| formula | functional | remark | energy of the surface-bond-breaking configuration relative to the lowest-energy intact configuration [eV] |
|---|---|---|---|
| a 5-atom W cluster on α-cristobalite SiO2(101) with 4.9 single silanols per nm² | r2SCAN+rVV10 | this method missed its lab check; reactions weren't searched for, so a lower one may exist | -3.70 |